Calculated properties

The (001) surface of η-AuSn4 (Ccce) (13.3 Å film) was studied in DFT (PBE), where its surface energy equals 0.44 J/m2.